## magnesium metasilicate post-perovskite, gallium incorporated on the silicon sublattice (GaSi), 1 in 6
DD-r²SCANH results
theoretical widest band gap in the vicinity of the Fermi level: 6.769 eV
theoretical ε(lowest unoccupied) − ε(highest occupied): 0.000 eV
net spin magnetic moment per cell: 1 μ_B
maximum local spin moment: 0.122 μ_B
experimental value: undoped MgSiO3 (enstatite, Pbca): band gap = 8.8 eV (300 K, normal-incidence specular reflectance)

## LaNiO2 (P4/mmm), Ce substituting for La, 1 in 8
optB86b-vdW+SOC results
remark: doubtful
net spin magnetic moment per cell: 0.013 μ_B

## Sc$_{4}$TiAs$_{5}$ (#87)
r²SCAN results
a-axis length: 8.543 angstrom
lattice parameter c: 5.411 angstrom
density: 5.065 g/cm^3
⟨d$_{NN}$⟩: 2.667 angstrom
shortest interatomic distance d$_{min}$: 2.636 angstrom

## SrGa$_{5}$(11-20) surface (#191), 11.4 Å film
optB88-vdW results
E$_{vac}$ − E$_{F}$: 3.6 eV

## Cu$_{2}$ZnAlSe$_{4}$ (#121), lead incorporated on the aluminum sublattice (PbAl), 1 in 4
r²SCAN results
a-axis length: 5.577 angstrom
lattice parameter c: 11.37 angstrom
⟨d$_{NN}$⟩ (dopant site, 4-fold coordination): 2.681 angstrom
per-atom volume change ΔV/V$_{0}$: 2.429 %

## Cd5HgS3Se3 (P3m1), Al substituting for Cd (site 1 of 5), 1 in 15
r²SCAN+rVV10 results
remark: doubtful: it includes the strain energy of another functional's geometry
substitutional energy: 0.0 eV

## Au$_{3}$Ag$_{3}$Al$_{2}$ (#189)
r²SCAN results
remark: doubtful: it includes the strain energy of another functional's geometry
formation energy per atom: -0.2 eV per atom

## In$_{3}$CuAl$_{3}$Ge$_{2}$ (#189)
r²SCAN results
density: 6.074 g/cm^3
⟨d$_{NN}$⟩: 2.675 angstrom
a-axis length: 6.951 angstrom
lattice parameter c: 4.144 angstrom
average distance between In and its 11 nearest neighbours: 3.076 angstrom

## SrLa2Ag (P4mm), (110) surface, 5.3 Å film
PBEsol results
E$_{vac}$ − E$_{F}$: 2.7 eV

## LaRhSn$_{2}$ (#12), barium incorporated on the lanthanum sublattice (BaLa) (14-fold site), 1 in 8
r²SCAN results
density of electronic states g(E) within roughly 0.4 eV on either side of the Fermi level: 0.488 states/eV per atom

## WSTe (#160), atomically thin sheet, 2 layers
r²SCAN+D3(BJ) results
theoretical lowest direct band-gap energy E$_{dir}$: 1.598 eV

## Ta$_{2}$Ir$_{2}$AlSb (#43), neutral antisite tantalum on the aluminum sublattice (TaAl), 24-atom cell
PBEsol results
theoretical ε(lowest unoccupied) − ε(highest occupied): 0.000 eV